Simulation summary

Formula & Symmetry & Method & Result \\
\hline
tetragonal Na2HgGeTe4 & I-42m & r2SCAN & net spin moment 0.00 Bohr magnetons per atom \\
triclinic Na6GaNb3Si6O24 (01-1) & P1 & r2SCAN & surface energy σ 1.03 J/m^2 \\